First-principles data

- bare (110) face of GaAs, Ta atom (bonded to 5 Cl, and to As of the surface) of intact adsorbed TaCl5, at a coverage of 0.74/nm²: r2SCAN on r2SCAN+rVV10 geometries Q_Bader of Ta (ground state) 2.40 e
- clean Ta(110) surface, surface Ta atom (bonded to 10 Ta, and to O of the adsorbate; 0.1 Å above the adsorbate-free surface's top heavy atom) beside reacted AlMe2(OiPr) (split into C5H12AlO (on Ta) and H (on Ta)), at a coverage of 0.81/nm²: r2SCAN on r2SCAN+rVV10 geometries (remark: other products may be lower) Q_Bader of Ta (ground state) 0.20 e, Bader charge on Ta in the core-hole state, including the charge of the hole -0.53 e